First-principles data

compound; space group; case; method; mean density of states in a window of roughly ±0.2 eV centred on E_F [states/eV per atom]; spin polarisation of the electronic states near the Fermi level [%]; largest on-site spin moment [μB]
YFe2GeP; I4mm; (100) surface plane, 3.9 Å film; DFT-LDA; 0.654; -28.82; 1.055